Computed values

1. H-covered Ge(001)-2×1, neutral Si atom on Ge's site, 1.28 nm² cell: RPBE//r2SCAN+rVV10 (remark: r2SCAN+rVV10 missed its lab check) segregation energy from the ninth atomic layer to the top atomic layer (negative if favourable) -0.13 eV, segregation energy from the ninth atomic layer to the second atomic layer (negative if favourable) -0.01 eV, segregation energy from the ninth atomic layer to the third atomic layer (between the dimer rows) (negative if favourable) 0.04 eV, segregation energy from the ninth atomic layer to the third atomic layer (under a dimer row) (negative if favourable) -0.04 eV, segregation energy from the ninth atomic layer to the fourth atomic layer (between the dimer rows) (negative if favourable) 0.04 eV, segregation energy from the ninth atomic layer to the fourth atomic layer (under a dimer row) (negative if favourable) -0.05 eV